DFT results

1. cubic Ba2IrZnO6 (Fm-3m, No. 225): r²SCAN cell volume per atom 13 Å³ per atom
2. tetragonal LiIn3As2S2 (P-4m2, No. 115): BEEF-vdW enthalpy of formation -0.6 eV/atom